First-principles data

With HSE06 on r2SCAN geometries, we obtain for an O atom (bonded to 1 In and 3 Ga; 2.63 Å from the defect) at an O vacancy holding two H (charge +2; as one H on metal and a hydroxyl; the missing O was bonded to 2 In, 1 Ga and 1 Zn; nearest metals In at 2.0 Å, Zn at 2.1 Å, Ga at 2.3 Å, In at 2.8 Å and Zn at 3.2 Å) in amorphous InGaZnO$_4$ (remark: such values missed their lab check; a learned potential made the glass) a ¹⁷O quadrupolar coupling constant C_Q of -2.96 MHz.